DFT results

A technetium-for-aluminum substitution (Tc_Al) in 2H-AlN (charge +2, spin 1, about C3v symmetry, nucleus: Tc with 4 N at 1.89 to 1.94 Å, part of the defect and with the most spin) was studied in DD-PBE0 on HSE06 geometries, where its net spin within the atom's Voronoi cell equals 1.471 electrons.